Relaxed structures from a DFT study of CH2 adsorbed on Ru(10-15) precovered with 7.4 CH3 per nm²

They can include metastable forms and reference structures, such as a clean host or a free molecule. Learned potentials proposed many of the starting structures, and made any amorphous part.

A slab (C11H32Ru80), relaxed in rev-vdW-DF2 with the first 40 atoms held:
123
Lattice="12.5651 0 0 -1.1695 10.7792 0 0 0 22.5" pbc="T T F"
Ru 6.883 0.747 6
Ru 6.591 3.442 6
Ru 6.299 6.136 6
Ru 6.006 8.831 6
Ru 0.308 0.034 6.134
Ru 0.016 2.728 6.134
Ru -0.276 5.423 6.134
Ru -0.569 8.118 6.134
Ru 4.544 1.856 6.804
Ru 4.252 4.551 6.804
Ru 3.96 7.246 6.804
Ru 3.667 9.941 6.804
Ru 10.535 1.143 6.937
Ru 10.242 3.838 6.937
Ru 9.95 6.533 6.937
Ru 9.657 9.227 6.937
Ru 2.498 0.271 7.607
Ru 2.205 2.966 7.607
Ru 1.913 5.661 7.607
Ru 1.621 8.355 7.607
Ru 8.196 2.252 7.741
Ru 7.903 4.947 7.741
Ru 7.611 7.642 7.741
Ru 7.318 10.337 7.741
Ru 0.159 1.381 8.411
Ru -0.134 4.075 8.411
Ru -0.426 6.77 8.411
Ru -0.718 9.465 8.411
Ru 6.149 0.667 8.544
Ru 5.857 3.362 8.544
Ru 5.564 6.057 8.544
Ru 5.272 8.752 8.544
Ru 10.385 2.49 9.214
Ru 10.092 5.185 9.214
Ru 9.8 7.88 9.214
Ru 9.508 10.574 9.214
Ru 3.81 1.777 9.348
Ru 3.518 4.471 9.348
Ru 3.225 7.166 9.348
Ru 2.933 9.861 9.348
Ru 8.348 0.906 10.013
Ru 8.048 3.598 10.01
Ru 7.747 6.301 9.994
Ru 7.473 8.984 10.009
Ru 1.754 0.183 10.107
Ru 1.479 2.888 10.118
Ru 1.183 5.577 10.124
Ru 0.894 8.28 10.123
Ru 5.992 2.008 10.796
Ru 5.713 4.713 10.791
Ru 5.41 7.396 10.795
Ru 5.112 10.111 10.792
Ru 11.971 1.323 10.948
Ru 11.667 3.986 10.907
Ru 11.387 6.686 10.919
Ru 11.111 9.387 10.928
Ru 3.914 0.414 11.578
Ru 3.341 5.815 11.622
Ru 3.069 8.518 11.641
Ru 9.631 2.43 11.704
Ru 3.651 3.114 11.655
Ru 9.319 5.102 11.687
Ru 9.074 7.784 11.716
Ru 8.718 10.494 11.762
Ru 1.619 1.541 12.297
Ru 1.28 4.158 12.314
Ru 0.94 6.913 12.349
Ru 7.288 3.504 12.443
Ru 0.688 9.587 12.388
Ru 7.593 0.816 12.479
Ru 7 6.21 12.496
Ru 6.7 8.922 12.455
Ru 12.214 0.02 13.098
Ru 11.613 5.31 13.096
Ru 11.217 8.078 13.134
Ru 11.907 2.639 13.228
Ru 5.3 2.031 13.319
Ru 4.977 4.593 13.282
Ru 4.659 7.359 13.3
Ru 4.415 9.941 13.332
C 7.845 10.417 13.851
H 8.921 10.573 14.115
H 1.341 6.715 14.318
H 8.466 0.473 14.384
H 7.563 9.463 14.368
C 0.603 5.864 14.488
C 7.659 6.222 14.545
C 1.159 9.487 14.489
H 10.366 4.895 14.589
H 2.224 9.224 14.57
C 5.176 0.593 14.741
H 9.883 3.243 14.744
C 10.808 3.843 14.693
H 8.268 5.327 14.748
H 8.287 7.105 14.7
H 3.412 4.902 14.833
H 1.226 5.01 14.809
C 3.994 5.856 14.851
H 3.196 6.625 14.905
H 1.003 10.475 14.949
H -0.02 0.264 15.046
C 12.206 1.353 14.982
C 5.908 3.236 14.995
H 6.013 4.366 14.969
H 4.12 0.525 15.066
H 5.499 7.828 15.055
C 10.494 8.165 15.113
H 0.582 8.742 15.052
C 5.014 8.856 15.096
H 6.943 2.935 15.239
H 9.554 8.722 15.23
H 0.008 6.216 15.348
H 6.83 6.245 15.266
H 0.469 1.877 15.486
H 10.336 7.138 15.48
H 5.839 9.453 15.513
H 5.839 0.663 15.617
H 11.298 1.405 15.601
H 11.347 3.821 15.651
H 11.261 8.652 15.738
H 4.592 5.899 15.772
H 4.201 8.798 15.836
H 5.252 3.019 15.851

A slab (C11H32Ru80), relaxed in rev-vdW-DF2 with the first 40 atoms held:
123
Lattice="12.5651 0 0 -1.1695 10.7792 0 0 0 22.5" pbc="T T F"
Ru 6.883 0.747 6
Ru 6.591 3.442 6
Ru 6.299 6.136 6
Ru 6.006 8.831 6
Ru 0.308 0.034 6.134
Ru 0.016 2.728 6.134
Ru -0.276 5.423 6.134
Ru -0.569 8.118 6.134
Ru 4.544 1.856 6.804
Ru 4.252 4.551 6.804
Ru 3.96 7.246 6.804
Ru 3.667 9.941 6.804
Ru 10.535 1.143 6.937
Ru 10.242 3.838 6.937
Ru 9.95 6.533 6.937
Ru 9.657 9.227 6.937
Ru 2.498 0.271 7.607
Ru 2.205 2.966 7.607
Ru 1.913 5.661 7.607
Ru 1.621 8.355 7.607
Ru 8.196 2.252 7.741
Ru 7.903 4.947 7.741
Ru 7.611 7.642 7.741
Ru 7.318 10.337 7.741
Ru 0.159 1.381 8.411
Ru -0.134 4.075 8.411
Ru -0.426 6.77 8.411
Ru -0.718 9.465 8.411
Ru 6.149 0.667 8.544
Ru 5.857 3.362 8.544
Ru 5.564 6.057 8.544
Ru 5.272 8.752 8.544
Ru 10.385 2.49 9.214
Ru 10.092 5.185 9.214
Ru 9.8 7.88 9.214
Ru 9.508 10.574 9.214
Ru 3.81 1.777 9.348
Ru 3.518 4.471 9.348
Ru 3.225 7.166 9.348
Ru 2.933 9.861 9.348
Ru 8.352 0.896 10.01
Ru 8.052 3.599 10.007
Ru 7.744 6.298 10
Ru 7.462 8.986 10.007
Ru 1.768 0.192 10.116
Ru 1.474 2.88 10.116
Ru 1.188 5.584 10.127
Ru 0.881 8.275 10.129
Ru 6.002 2.019 10.792
Ru 5.702 4.694 10.809
Ru 5.408 7.416 10.801
Ru 5.129 10.085 10.792
Ru 11.96 1.285 10.913
Ru 11.675 3.999 10.932
Ru 11.409 6.678 10.896
Ru 11.104 9.403 10.947
Ru 3.925 0.439 11.634
Ru 3.637 3.122 11.597
Ru 3.026 8.505 11.604
Ru 9.614 2.396 11.696
Ru 9.325 5.101 11.714
Ru 3.351 5.816 11.657
Ru 8.761 10.483 11.702
Ru 9.037 7.782 11.756
Ru 1.545 1.491 12.347
Ru 0.982 6.921 12.329
Ru 0.772 9.655 12.305
Ru 1.265 4.209 12.351
Ru 7.54 0.82 12.483
Ru 7.298 3.541 12.511
Ru 6.94 6.205 12.456
Ru 6.693 8.882 12.519
Ru 11.899 2.601 13.08
Ru 11.3 8.063 13.083
Ru 5.307 1.873 13.247
Ru 11.609 5.371 13.151
Ru 11.027 10.669 13.237
Ru 4.952 4.651 13.324
Ru 4.639 7.255 13.323
Ru 4.352 10.032 13.264
C 9.746 6.713 13.481
H 9.78 5.5 13.61
C 1.184 2.85 14.259
H 1.774 3.822 14.289
H 1.947 2.027 14.372
H 9.241 6.899 14.447
H 7.854 0.841 14.5
C 7.958 3.883 14.54
C 6.717 0.823 14.616
H 10.729 2.219 14.648
C 7.353 8.825 14.568
C 11.144 1.152 14.718
H 8.942 3.405 14.661
H 3.013 9.505 14.705
H 8.198 9.517 14.681
H 10.209 0.579 14.811
H 8.066 4.947 14.806
C 3.62 8.543 14.806
H 4.064 2.096 14.877
C 4.457 3.158 14.902
H 2.801 7.801 14.858
H 7.7 7.821 14.852
H -0.845 8.322 14.989
C 11.31 9.395 14.972
H 3.542 3.739 15.11
H 5.775 5.196 15.13
C 5.214 6.173 15.103
H 5.34 10.599 15.072
H 0.617 2.857 15.204
H 7.255 3.436 15.255
C 11.914 5.352 15.267
H 6.555 9.104 15.269
H 6.531 1.553 15.418
H 0.417 5.41 15.524
H 5.981 6.867 15.479
H -0.447 9.932 15.495
H 10.4 9.38 15.589
H 11.717 1.108 15.656
H 11.493 4.417 15.672
H 11.389 6.195 15.741
H 5.133 3.242 15.766
H 4.386 6.097 15.824
H 4.167 8.579 15.76

A slab (C11H32Ru80), relaxed in rev-vdW-DF2 with the first 40 atoms held:
123
Lattice="12.5651 0 0 -1.1695 10.7792 0 0 0 22.5" pbc="T T F"
Ru 6.883 0.747 6
Ru 6.591 3.442 6
Ru 6.299 6.136 6
Ru 6.006 8.831 6
Ru 0.308 0.034 6.134
Ru 0.016 2.728 6.134
Ru -0.276 5.423 6.134
Ru -0.569 8.118 6.134
Ru 4.544 1.856 6.804
Ru 4.252 4.551 6.804
Ru 3.96 7.246 6.804
Ru 3.667 9.941 6.804
Ru 10.535 1.143 6.937
Ru 10.242 3.838 6.937
Ru 9.95 6.533 6.937
Ru 9.657 9.227 6.937
Ru 2.498 0.271 7.607
Ru 2.205 2.966 7.607
Ru 1.913 5.661 7.607
Ru 1.621 8.355 7.607
Ru 8.196 2.252 7.741
Ru 7.903 4.947 7.741
Ru 7.611 7.642 7.741
Ru 7.318 10.337 7.741
Ru 0.159 1.381 8.411
Ru -0.134 4.075 8.411
Ru -0.426 6.77 8.411
Ru -0.718 9.465 8.411
Ru 6.149 0.667 8.544
Ru 5.857 3.362 8.544
Ru 5.564 6.057 8.544
Ru 5.272 8.752 8.544
Ru 10.385 2.49 9.214
Ru 10.092 5.185 9.214
Ru 9.8 7.88 9.214
Ru 9.508 10.574 9.214
Ru 3.81 1.777 9.348
Ru 3.518 4.471 9.348
Ru 3.225 7.166 9.348
Ru 2.933 9.861 9.348
Ru 8.357 0.901 10.006
Ru 8.052 3.604 10.011
Ru 7.762 6.294 10.015
Ru 7.456 8.994 9.998
Ru 1.776 0.201 10.121
Ru 1.461 2.887 10.103
Ru 1.188 5.581 10.12
Ru 0.893 8.267 10.114
Ru 5.982 2.011 10.782
Ru 5.688 4.705 10.793
Ru 5.43 7.417 10.78
Ru 5.118 10.091 10.78
Ru 11.997 1.292 10.95
Ru 11.68 4.017 10.943
Ru 11.375 6.686 10.916
Ru 11.091 9.389 10.942
Ru 3.968 0.424 11.639
Ru 3.605 3.103 11.593
Ru 3.355 5.803 11.643
Ru 3.054 8.507 11.597
Ru 9.346 5.126 11.699
Ru 9.042 7.803 11.688
Ru 8.774 10.478 11.728
Ru 9.595 2.406 11.762
Ru 1.307 4.233 12.306
Ru 0.975 6.871 12.344
Ru 0.698 9.579 12.319
Ru 1.571 1.496 12.387
Ru 7.571 0.834 12.45
Ru 7.269 3.462 12.469
Ru 6.951 6.195 12.484
Ru 6.674 8.918 12.516
Ru 11.924 2.718 13.094
Ru 11.329 7.998 13.091
Ru 11.589 5.313 13.229
Ru 4.651 7.359 13.221
Ru 10.999 10.776 13.156
Ru 5.25 1.99 13.34
Ru 5.056 4.668 13.287
Ru 4.396 10.02 13.354
C 8.653 2.319 13.875
H 9.761 2.425 14.036
C 0.63 8.251 14.283
H 1.273 9.177 14.29
H 8.375 1.374 14.408
H 7.401 6.14 14.422
H 1.356 7.403 14.43
C 1.68 1.014 14.492
H 8.191 3.157 14.457
H 2.698 0.633 14.647
H 10.082 7.593 14.624
H 8.323 8.682 14.645
C 7.254 8.912 14.585
C 6.458 5.548 14.705
C 10.52 6.543 14.711
H 9.599 5.941 14.783
H 10.053 0.102 14.888
H 0.994 0.246 14.917
C 5.511 0.642 14.856
H 3.958 4.297 14.894
C 11.137 0.044 15.003
H 12.212 2.966 15.047
C 4.444 3.256 14.953
C 11.871 4.054 14.99
C 4.049 8.643 15.036
H 7.071 9.899 15.035
H 1.525 1.929 15.085
H 3.555 2.625 15.102
H 3.93 7.5 15.066
H 6.695 8.171 15.168
H 0.033 8.306 15.212
H 6.868 4.687 15.257
H 6.452 0.756 15.425
H 5.941 6.211 15.416
H 3.053 8.973 15.367
H 0.124 4.575 15.514
H 10.212 9.886 15.533
H 4.672 0.544 15.569
H 11.487 0.894 15.611
H 10.953 4.094 15.597
H 11.081 6.509 15.656
H 4.79 8.874 15.813
H 5.074 3.253 15.852

A slab (C11H32Ru80), relaxed in rev-vdW-DF2 with the first 40 atoms held:
123
Lattice="12.5651 0 0 -1.1695 10.7792 0 0 0 22.5" pbc="T T F"
Ru 6.883 0.747 6
Ru 6.591 3.442 6
Ru 6.299 6.136 6
Ru 6.006 8.831 6
Ru 0.308 0.034 6.134
Ru 0.016 2.728 6.134
Ru -0.276 5.423 6.134
Ru -0.569 8.118 6.134
Ru 4.544 1.856 6.804
Ru 4.252 4.551 6.804
Ru 3.96 7.246 6.804
Ru 3.667 9.941 6.804
Ru 10.535 1.143 6.937
Ru 10.242 3.838 6.937
Ru 9.95 6.533 6.937
Ru 9.657 9.227 6.937
Ru 2.498 0.271 7.607
Ru 2.205 2.966 7.607
Ru 1.913 5.661 7.607
Ru 1.621 8.355 7.607
Ru 8.196 2.252 7.741
Ru 7.903 4.947 7.741
Ru 7.611 7.642 7.741
Ru 7.318 10.337 7.741
Ru 0.159 1.381 8.411
Ru -0.134 4.075 8.411
Ru -0.426 6.77 8.411
Ru -0.718 9.465 8.411
Ru 6.149 0.667 8.544
Ru 5.857 3.362 8.544
Ru 5.564 6.057 8.544
Ru 5.272 8.752 8.544
Ru 10.385 2.49 9.214
Ru 10.092 5.185 9.214
Ru 9.8 7.88 9.214
Ru 9.508 10.574 9.214
Ru 3.81 1.777 9.348
Ru 3.518 4.471 9.348
Ru 3.225 7.166 9.348
Ru 2.933 9.861 9.348
Ru 8.344 0.908 10.01
Ru 8.06 3.595 10.012
Ru 7.749 6.296 9.995
Ru 7.472 8.984 10.007
Ru 1.749 0.189 10.103
Ru 1.477 2.884 10.12
Ru 1.185 5.571 10.12
Ru 0.899 8.284 10.123
Ru 5.985 2.005 10.778
Ru 5.707 4.717 10.786
Ru 5.408 7.388 10.804
Ru 5.104 10.105 10.793
Ru 11.975 1.322 10.944
Ru 11.671 3.989 10.909
Ru 11.381 6.694 10.933
Ru 11.118 9.38 10.945
Ru 3.891 0.401 11.582
Ru 3.637 3.13 11.628
Ru 3.331 5.824 11.592
Ru 3.084 8.524 11.647
Ru 9.646 2.421 11.697
Ru 9.329 5.104 11.686
Ru 9.073 7.781 11.722
Ru 8.718 10.491 11.755
Ru 1.607 1.532 12.303
Ru 1.27 4.176 12.341
Ru 0.966 6.897 12.325
Ru 0.691 9.57 12.392
Ru 7.585 0.791 12.471
Ru 7.261 3.502 12.479
Ru 7.009 6.239 12.504
Ru 6.694 8.923 12.451
Ru 12.216 0.023 13.099
Ru 11.61 5.299 13.083
Ru 11.881 2.62 13.228
Ru 11.267 8.08 13.154
Ru 5.309 1.971 13.253
Ru 5.04 4.571 13.261
Ru 4.675 7.351 13.331
Ru 4.385 9.998 13.34
C 7.808 10.44 13.857
H 8.902 10.589 14.06
C 0.868 5.551 14.297
H 1.503 6.483 14.3
H 8.466 0.508 14.403
H 7.413 3.516 14.372
H 1.599 4.705 14.425
H 7.541 9.5 14.398
C 6.239 3.367 14.454
C 0.925 9.122 14.496
H 10.362 4.886 14.603
H 8.646 5.974 14.632
C 7.621 6.359 14.564
H 1.965 8.785 14.618
C 10.79 3.831 14.698
H 4.183 1.56 14.85
H 9.861 3.241 14.756
C 4.774 0.583 14.916
H 3.821 4.794 14.881
C 4.21 5.86 14.915
H 7.62 7.386 14.95
H 0.28 8.343 14.946
H -0.01 0.281 15.044
C 12.2 1.365 14.988
H 9.296 8.418 15.021
H 3.286 6.429 15.123
H 5.496 7.905 15.09
C 10.36 8.17 15.06
C 4.96 8.903 15.099
H 0.757 10.048 15.068
H 2.785 10.645 15.082
H 0.296 5.596 15.242
H 6.961 5.746 15.189
H 0.46 1.898 15.49
H 10.468 7.175 15.525
H 5.747 9.558 15.508
H 11.296 1.402 15.613
H 6.131 3.338 15.553
H 11.338 3.798 15.652
H 10.88 8.913 15.684
H 5.418 0.64 15.803
H 4.888 5.942 15.775
H 4.139 8.823 15.828
